Simulation summary

r2SCAN meta-GGA run on W self-diffusion along the Σ3 (112)[1-10] symmetric tilt grain boundary in bcc W (remark: this method missed its lab check) finished: migration activation energy of W monovacancies along [1-10] = 1.72 eV, migration activation energy of W monovacancies along [11-1] = 1.47 eV, W self-interstitial migration energy along [1-10] = 1.43 eV, W self-interstitial migration energy along [11-1] = 0.00 eV